Computed values

crystal; method; remark; result
an O vacancy holding two H in amorphous InGaZnO4 of low density (5.53 g/cm³); r2SCAN; "a learned potential made the glass; not checked against measurements"; "standard deviation over sites of the lowest single-hop barrier (charge 0, H moves among the metals) 0.43 eV; standard deviation over sites of the lowest single-hop barrier (charge 0, from two H on metals to H2) 0.36 eV; standard deviation over sites of the lowest single-hop barrier (charge 0, from two H on metals to one H on metal and a hydroxyl) 0.67 eV"
V_O filled by one H in amorphous Ga-Zn-O, Ga:Zn = 2:1; r2SCAN; "a learned potential made the glass; not checked against measurements"; "standard deviation over sites of the lowest single-hop barrier (charge +1, from H on metal to a hydroxyl) 0.31 eV; standard deviation over sites of the lowest single-hop barrier (charge +1, H moves among the metals) 0.64 eV"
interstitial H in amorphous In-Ga-Zn oxide (In:Ga:Zn = 1:1:4); HSE06 (relaxed in HSE06); "a learned potential made the glass; not checked against measurements"; standard deviation over sites of the lowest single-hop barrier (charge +1, the proton moves to another O) 0.26 eV
a-In-Ga-O (In:Ga = 1:2) containing an H_i defect; r2SCAN; "a learned potential made the glass; not checked against measurements"; standard deviation over sites of the lowest single-hop barrier (charge +1, the proton moves to another O) 0.33 eV
an O vacancy in amorphous Ga-Zn oxide (Ga:Zn = 5:1); r2SCAN; "a learned potential made the glass; not checked against measurements"; standard deviation over sites of the lowest single-hop barrier (charge +2, the vacancy moves) 0.41 eV
interstitial H in a non-crystalline In-Ga-Zn mixed oxide (In:Ga:Zn = 1:3:6 by moles of metal); HISS; "a learned potential made the glass; not checked against measurements; in r2SCAN it would probably ionise first at some sites"; standard deviation over sites of the lowest single-hop barrier (charge -1, H moves among the metals) 0.43 eV
O vacancy occupied by two H in amorphous In-Ga-Zn oxide with In:Ga:Zn = 4:2:3; DD-PBE0; "a learned potential made the glass; not checked against measurements; in r2SCAN it would probably ionise first at some sites; a larger cell would probably lower r2SCAN's barrier at most sites"; standard deviation over sites of the lowest single-hop barrier (charge 0, from two H on metals to H2) 0.32 eV
interstitial H in a non-crystalline In-Ga-Zn mixed oxide (In:Ga:Zn = 5:1:3 by moles of metal); HSE06; "a learned potential made the glass; not checked against measurements"; standard deviation over sites of the lowest single-hop barrier (charge +1, the proton moves to another O) 0.26 eV
a-In-Zn-O (In:Zn = 1:3) containing an H_i defect; r2SCAN; "a learned potential made the glass; not checked against measurements"; standard deviation over sites of the lowest single-hop barrier (charge +1, the proton moves to another O) 0.23 eV
oxygen vacancy in amorphous indium–gallium oxide (In:Ga atomic ratio 3:1); HSE06; "a learned potential made the glass; not checked against measurements"; standard deviation over sites of the lowest single-hop barrier (charge +2, the vacancy moves) 0.22 eV
a-In-Zn-O (In:Zn = 1:1) containing an H_i defect; HSE06; "a learned potential made the glass; not checked against measurements"; standard deviation over sites of the lowest single-hop barrier (charge +1, the proton moves to another O) 0.29 eV
O vacancy in amorphous In–Ga–Zn–O with a cation ratio In:Ga:Zn of 1:2:1; HISS; "a learned potential made the glass; not checked against measurements"; standard deviation over sites of the lowest single-hop barrier (charge +2, the vacancy moves) 0.43 eV
a-Ga-Zn-O (Ga:Zn = 1:2) containing an H_i defect; r2SCAN; "a learned potential made the glass; not checked against measurements"; standard deviation over sites of the lowest single-hop barrier (charge +1, the proton moves to another O) 0.20 eV
hydrogen-occupied oxygen vacancy (one H) in a-In-Ga-Zn-O, metal atomic ratio In:Ga:Zn = 2:1:2; HSE06; "a learned potential made the glass; not checked against measurements; in r2SCAN it would probably ionise first at some sites"; standard deviation over sites of the lowest single-hop barrier (charge +1, from H on metal to a hydroxyl) 0.30 eV
doubly H-occupied O vacancy in amorphous indium zinc oxide (In/Zn = 5/1); DD-PBE0; "a learned potential made the glass; not checked against measurements"; standard deviation over sites of the lowest single-hop barrier (charge 0, H moves among the metals) 0.22 eV
O vacancy in amorphous In–Ga–Zn–O with a cation ratio In:Ga:Zn of 10:1:1; HSE06; "a learned potential made the glass; not checked against measurements"; standard deviation over sites of the lowest single-hop barrier (charge +2, the vacancy moves) 0.26 eV
H_O (one H on an O site) in amorphous In2O3; HISS; "a learned potential made the glass; not checked against measurements; in r2SCAN it would probably ionise first at some sites"; standard deviation over sites of the lowest single-hop barrier (charge +1, from H on metal to a hydroxyl) 0.31 eV
oxygen vacancy in amorphous indium–gallium oxide (In:Ga atomic ratio 2:1); r2SCAN; "a learned potential made the glass; not checked against measurements"; standard deviation over sites of the lowest single-hop barrier (charge +2, the vacancy moves) 0.34 eV
O vacancy occupied by two H in amorphous In-Ga-Zn oxide with In:Ga:Zn = 3:1:2; HISS; "a learned potential made the glass; not checked against measurements; in r2SCAN it would probably ionise first at some sites; a larger cell would probably lower r2SCAN's barrier at most sites"; standard deviation over sites of the lowest single-hop barrier (charge 0, from two H on metals to H2) 0.24 eV
an O vacancy holding two H in amorphous In-Ga-Zn oxide (In:Ga:Zn = 3:1:1); DD-PBE0; "a learned potential made the glass; not checked against measurements"; "standard deviation over sites of the lowest single-hop barrier (charge 0, H moves among the metals) 0.31 eV; standard deviation over sites of the lowest single-hop barrier (charge 0, from two H on metals to one H on metal and a hydroxyl) 0.39 eV"
a-Ga-Zn-O (Ga:Zn = 1:1) containing an H_i defect; HISS; "a learned potential made the glass; not checked against measurements"; standard deviation over sites of the lowest single-hop barrier (charge +1, the proton moves to another O) 0.32 eV
V_O filled by one H in amorphous Ga-Zn-O, Ga:Zn = 1:5; HSE06; "a learned potential made the glass; not checked against measurements"; "standard deviation over sites of the lowest single-hop barrier (charge +1, from H on metal to a hydroxyl) 0.25 eV; standard deviation over sites of the lowest single-hop barrier (charge +1, H moves among the metals) 0.62 eV"
O vacancy in amorphous In–Ga–Zn–O with a cation ratio In:Ga:Zn of 2:1:3; HSE06 (relaxed in HSE06); "a learned potential made the glass; not checked against measurements"; standard deviation over sites of the lowest single-hop barrier (charge +2, the vacancy moves) 0.27 eV
a-In-Zn-O (In:Zn = 1:2) containing an H_i defect; DD-PBE0; "a learned potential made the glass; not checked against measurements; in r2SCAN it would probably ionise first at some sites; a larger cell would probably lower r2SCAN's barrier at some sites"; standard deviation over sites of the lowest single-hop barrier (charge -1, H moves among the metals) 0.36 eV